Computed values

At the DFT (r2SCAN) level, V2TaWGe8 (vanadium tantalum tungsten germanide) (P-1) shows a mean distance from W to its 10 nearest neighbours of 2.726 Å.
According to DFT-PBEsol, intermetallic Zr5Zn (P-62m) has a density of states within about 0.2 eV of the Fermi level of 0.971 states/eV per atom.
According to LDA (VWN), Sc3VO4Br4 (Fmm2) has a largest spin moment on one atom of 1.621 μB.
At the DFT (r2SCAN) level, Ca3W2N6 (calcium tungsten nitride) (I4/mmm) (-3.6% equibiaxial strain in (001), other strain components zero) shows a mean distance to the nearest neighbour of 2.009 Å, a shortest distance from W to its first shell of neighbours of 1.817 Å and a longest distance from W to its first shell of neighbours of 1.928 Å.